crystal	symmetry	case	functional	remark	result	measured
FeInRh₂	P4/mmm	-	r2SCAN	-	softest optical mode frequency at q = 0 (negative if unstable) 133.3 cm-1	-
iodine monobromide (IBr)	P2₁/c	at 2 GPa	rVV10	-	largest I–ligand distance in the first coordination shell 2.982 Å; volume change -9.658 %	-
In₅N₃Sb₂	R3̄m	on the lattice of In5N3As2	rMS-RPBEl	-	theoretical E_gap 0.0 eV	-
CrMoNi8	P4/m	-	TM	-	formation energy 0.0 eV/atom	-
Al2Se5	I4/m	+0.5% biaxial strain in the (001) plane	r2SCAN	-	strain perpendicular to the (001) plane -0.148 %	-
CN₂VW₂	C2	at 15 GPa	r2SCAN	-	theoretical E_gap 0.0 eV	-
CuSiPS	R3m	-	B3PW91	-	theoretical smallest direct gap 2.180 eV	-
In4GaBP6	C222	-	HSE06	-	effective mass of electrons 0.14 m₀	-
CGe₂LaMo₂	P4/mmm	-	PBEsol	-	mean atomic volume 17 A^3/atom	-
As₄CdGa₂Pb	I4̄2m	-	r2SCAN	-	formation energy -0.2 eV/atom	-
bismuth tetratitanate (Bi₂Ti₄O₁₁)	C2/m	+2% biaxial strain in the (001) plane, other dimensions held	r2SCAN	without LO-TO splitting	top zone-centre optical mode 870 cm-1	-
ordered Mg₀.₄Cd₀.₂Hg₀.₂Zn₀.₂Se	Cm	-	PBEsol	-	theoretical E_gap 0.9 eV	-
CsGdS2	P63/mmc	-	HSE06	-	theoretical E_gap 2.9 eV	-
ordered Sc₀.₂In₀.₈N	I4̄m2	-	PBEsol	doubtful: the gap is so narrow that the bands may be inverted	effective mass of electrons 0.08 m₀	-
Ba₃Br₅Cl	Amm2	-	PBEsol	-	mean atomic volume 32 A^3/atom	-
LiNbO3-type magnesium titanate	R3c	-0.5% uniaxial strain along [0001]	DD-r2SCANH	-	theoretical E_gap 5.6 eV	unstrained MgTiO3 (geikielite, R-3): band gap 3.7 eV